{"compound": "Si–C bond cleavage by HF in the low-k organosilicate cluster model Si(OH)3-CH3 in aqueous solution", "system": "1 M etchant, 2 more waters treated explicitly, associative channel, distinct from the lowest-lying path found", "method": "PBE0-D3(BJ)/SMD//B3LYP-D4", "remark": "this method missed its lab check", "Gibbs energy barrier at 25 °C (largest rise from the reactants or any minimum reached first) [kJ/mol]": 170.0}
{"compound": "bilayer of α-In2Se3-type Al2Te3 (fourfold side down) on α-In2Se3-type Al2Te3 (fourfold side up) sliding from AcBbA BcCaB to AcBbA CaAbC stacking", "system": "stacking sequence read from the bottom up, capital letters denote anions", "method": "DFT-LDA", "remark": "not checked against measurements", "energy of a shear domain wall (Frenkel-Kontorova model) [eV/nm]": 0.731, "energy of a tensile domain wall (Frenkel-Kontorova model) [eV/nm]": 1.274, "width of a tensile domain wall (Frenkel-Kontorova model) [nm]": 6.98}
{"compound": "amorphous indium zinc oxide with an atomic In:Zn ratio of 1:1", "system": "12 non-hydroxyl O atoms (those within 4 Å of the defect) at interstitial H (charge +1; as a hydroxyl; nearest metals In at 2.4 Å, Zn at 2.4 Å, In at 2.7 Å, Zn at 2.7 Å and In at 2.7 Å)", "method": "r2SCAN meta-GGA", "remark": "not checked against measurements; a learned potential made the glass; without the cell's charged background, about 0.2 eV higher per unit of positive charge", "mean initial-state O 1s binding-energy shift (relative to the same atoms without the defect) [eV]": 0.12}
{"compound": "bare Rh(100) following chlorine adsorption, 10.5 × 10¹⁴ cm⁻² Cl added", "system": "1.15 nm² slab cell", "method": "rev-vdW-DF2//r²SCAN+rVV10", "remark": "r2SCAN+rVV10 missed its lab check on level shifts; r2SCAN+rVV10's magnetism here may be an artefact", "work function [eV]": 5.60, "change in work function from the unmodified surface [eV]": 0.22}
{"compound": "gallium mononitride", "system": "F_i–B_Ga pair, charge -1, C3v symmetry, local vibrational mode: the 7th highest of 7, in a phonon gap", "method": "r2SCAN meta-GGA", "share of the mode's kinetic energy (on the defect's F)": 0.34, "share of the mode's kinetic energy (on the defect's B)": 0.13, "share of the mode's kinetic energy (on an N 2.16 Å from the defect's F)": 0.10, "share of the mode's kinetic energy (on a nearby N, the highest in share of 3 such)": 0.05, "share of the mode's kinetic energy (on a nearby N, the 2nd highest in share of 3 such)": 0.04, "share of the mode's kinetic energy (on an N 1.62 Å from the defect's B)": 0.04}
{"compound": "magnesium monoxide", "system": "V_O–N_O pair, charge 0, spin 1/2, about C2v symmetry, nucleus: O with 6 Mg at 2.09 to 2.14 Å, 2.09 Å from the atom with the most spin", "method": "HSE06 hybrid DFT", "principal ¹⁷O hyperfine value (smallest in size) [MHz]": -14.1, "principal ¹⁷O hyperfine value (middle in size) [MHz]": -14.1, "principal ¹⁷O hyperfine value (largest in size) [MHz]": -23.8, "core-polarization part of the isotropic ¹⁷O hyperfine coupling [MHz]": 2.29}
{"compound": "H interstitial near the SiO2/4H-SiC(1-100) interface", "system": "d = 1.7 Å from interface 1 into a-SiO2, bonding: 1 O (q = +1), 1 O (q = -1)", "method": "HSE06 hybrid DFT", "remark": "one site in one model; its rebonding leaves an atom further out short of a bond; involves a charge that breaks a bond of the interface's own; the H stays a proton, with its electrons on the stack's own atoms; this method missed its lab check; includes rebonding", "mass-weighted displacement ΔQ between the charge states (+1/0) [amu^½ Å]": 8.1}
{"compound": "near-interfacial O_i defect in an a-Al2O3/a-In3GaZn2O8 stack", "system": "in a-Al2O3, 2.3 Å from interface 1, bonded to 2 O when q = +2 and to 1 Al + 1 In + 1 Zn when q = -2", "method": "TASK", "remark": "one site in one model; the defect moves or rebonds away from this site; its depth differs with its charge; the same calculation in HSE06 missed its lab check", "effective correlation energy U (charge 0) [eV]": 0.34, "effective correlation energy U (charge -1) [eV]": 0.37}
{"compound": "electron-induced heterolytic cleavage VCl3(NiPr2) → VCl2(NiPr2)⁺ + Cl⁻ with isomerization of the cation in the gas phase", "method": "ωB97M-V//ωB97X-D3(BJ)", "remark": "not checked against measurements; a ground state's spin is unsure", "thermochemical threshold energy at 0 K [eV]": 7.40}
{"compound": "an SnS-type monolayer of PbSnSeTe (Sn and Se above, Pb and Te below)", "system": "relaxed from a polar start", "method": "DFT (PBEsol)", "remark": "not checked against measurements", "valence band maximum relative to the vacuum above [eV]": -4.528, "conduction band minimum relative to the vacuum above [eV]": -3.614}
{"compound": "S site substituted by NO in free-standing 2D 1T-SnS2", "method": "rev-vdW-DF2", "remark": "such values missed their lab check", "transition level above valence band (0/-1) [eV]": 1.12, "transition level below conduction band (0/-1) [eV]": 0.36, "transition level relative to the vacuum level (0/-1) [eV]": -5.82}
{"compound": "gaseous MoO2", "system": "name: molybdenum dioxide", "method": "ωB97M-V//ωB97X-D3(BJ)", "adiabatic electron affinity [eV]": 2.09}
{"compound": "antipolar orthorhombic (Pbca) HfO2 co-doped with 6.25 cat.% Y and 6.25 cat.% Nb", "system": "Hf28Y2Nb2O64 SQS supercell, one configuration, matched to the polar phase's (001) plane at -2% biaxial strain, own lowest-energy orientation", "method": "r²SCAN+rVV10", "volume per cation site [Å³]": 33.11, "mean in-plane stress (positive if tensile) [GPa]": 0.4}
{"compound": "the first intermediate in the aqueous cleavage of the Si-O bond of Si(OH)F2-OSiH3 (a cluster model of SiO2) by H3PO4", "system": "no further explicit waters, etchant at 1 mol/L, associative path; at this point: adduct", "method": "B3LYP-D4/C-PCM", "Si-O distance (bond to the leaving group) [Å]": 1.632}
{"compound": "diamond (carbon)", "system": "Pd_C, total spin moment of 0 μB in the +2 charge state and 1 μB in the +1 charge state", "method": "HSE06 hybrid DFT", "remark": "such barriers missed their lab check, and real ones can be far lower", "classical capture barrier from the configuration-coordinate curves (hole capture at charge +1) [eV]": 0.69, "Marcus capture barrier (hole capture at charge +1) [eV]": 0.45}
{"compound": "ZnMgO2", "space_group": "Pmc21, No. 26", "system": "Mo_i, atomically ordered alloy", "method": "r2SCAN meta-GGA", "remark": "this charge state isn't settled", "distance from the Mo atom to its nearest neighbour, O (charge +5) [Å]": 1.75, "distance from the Mo atom to its nearest neighbour, O (charge +3) [Å]": 1.80, "distance from the Mo atom to its nearest neighbour, O (charge +2) [Å]": 1.92}
{"compound": "titanium", "space_group": "P63/mmc, No. 194", "system": "self-supporting film (orientation (0001), thickness 2.32 nm), 10-atomic-layer film with current flowing along [11-20] at 300 K", "method": "r2SCAN meta-GGA", "remark": "not checked against measurements; magnetic here, unlike the bulk, perhaps spuriously; functionals differ widely on its moments", "ballistic conductance per width [G₀/nm]": 17.2, "ballistic conductance per cross-sectional area [×10¹⁵ S/m²]": 0.576, "ratio to the bulk's ballistic conductance per area": 0.941, "ratio to the bulk's conductivity (at the same constant relaxation time)": 0.846, "share of the ballistic conductance in the majority spin channel [%]": 56}
{"compound": "Hf0.5Zr0.5O2 in the monoclinic P21/c phase with cation-site fractions of 6.25% La and 6.25% Gd and a compensating O-site vacancy fraction of 3.12%", "system": "cell and ions relaxed to zero stress, single Hf14Zr14La2Gd2O62 SQS cell", "method": "r²SCAN+rVV10", "remark": "not checked against measurements", "mean optical permittivity": 4.67}
{"compound": "antimony-doped cubic SrTiO3 (space group Pm-3m), 6.25% Ti-site substitution, 1.0×10²¹ cm⁻³", "system": "without spin-orbit coupling, periodic arrangement of neutral dopant atoms, undoped bulk r2SCAN cell dimensions", "method": "HSE06 on r²SCAN geometries", "remark": "not checked against measurements; forms that distort the whole host were lower", "shift of the valence band edge on doping (aligned at the host's cores) [eV]": -0.087, "spectral weight kept by the valence band edge [%]": 99, "share of the valence band edge on Sb [%]": 0.0, "shift of the conduction band edge on doping (aligned at the host's cores) [eV]": 0.077, "spectral weight kept by the conduction band edge [%]": 90, "share of the conduction band edge on Sb [%]": 0.1}
{"compound": "zincblende carborundum", "system": "vacancy-assisted diffusion of substitutional aluminum on silicon sites, path: the lowest for long-range travel, charge -1", "method": "r2SCAN meta-GGA", "remark": "a change of spin could lower the barrier; the pair may not be bound; not checked against measurements", "migration barrier at a hydrostatic volume change of -1.5% [eV]": 4.813, "migration barrier at a hydrostatic volume change of +1.5% [eV]": 4.334, "migration barrier at -2% biaxial strain in the (001) plane in the most favourable orientation [eV]": 4.568, "migration barrier at +2% biaxial strain in the (001) plane in the most favourable orientation [eV]": 3.881, "migration barrier at -1% strain under uniaxial stress along [110] in the most favourable orientation [eV]": 4.626, "migration barrier at +1% strain under uniaxial stress along [110] in the most favourable orientation [eV]": 4.484}
{"compound": "a-HfO2 on a-SiO2", "system": "O atom (bonded to 3 Hf at 1.97 to 2.09 Å; 3.8 Å from the defect's centre; 3.2 Å into the amorphous HfO2 from the other interface) at an O vacancy (charge +1; spin moment 1 μB; 5.5 Å into the amorphous HfO2 from the interface) in a stack", "method": "PBEsol ΔSCF on HSE06 geometries", "remark": "atoms' shifts narrowly missed their lab check; one small model of the interface", "initial-state part of the O 1s shift (relative to the mean line inside the amorphous HfO2 without the defect) [eV]": -0.07, "final-state (screening) part of the O 1s shift (relative to the mean line inside the amorphous HfO2 without the defect) [eV]": 0.03}
{"compound": "oxygen diffusion toward the stepped Ru(10-15) surface from below", "system": "O coverage 4.9 atoms/nm² (5 per cell), most weakly bound atom moving from its most stable subsurface site (depth ≤ 2.15 Å) to its most stable surface site, the rest staying adsorbed", "method": "BEEF-vdW on rescaled rev-vdW-DF2 geometries", "remark": "not checked against measurements", "overall barrier (without zero-point energy) [eV]": 0.06}
{"compound": "an O vacancy near the interface of SiO2 on Si3N4 (model 2)", "system": "2.2 Å into the amorphous SiO2 from interface 1, at a site bonded to 2 Si, Fermi level at the VBM of amorphous Si3N4, against O2 molecules", "method": "HSE06 hybrid DFT", "remark": "one site in one model; not checked against measurements", "formation energy (charge +2) [eV]": 5.60, "formation energy (charge +1) [eV]": 6.01, "formation energy (charge 0) [eV]": 5.93, "formation energy (charge -1) [eV]": 10.06}
{"compound": "amorphous gallium zinc oxide with an atomic Ga:Zn ratio of 1:1", "system": "O atom (bonded to 1 Ga and 2 Zn; 3.52 Å from the defect) at interstitial H (charge +1; as a hydroxyl; nearest metals Ga at 2.4 Å, Zn at 2.6 Å, Ga at 3.2 Å, Zn at 3.4 Å and Zn at 3.6 Å)", "method": "LAK on r²SCAN geometries", "remark": "such values missed their lab check; a learned potential made the glass; includes a lasting rearrangement of the glass", "quadrupole coupling C_Q of ¹⁷O [MHz]": 4.24}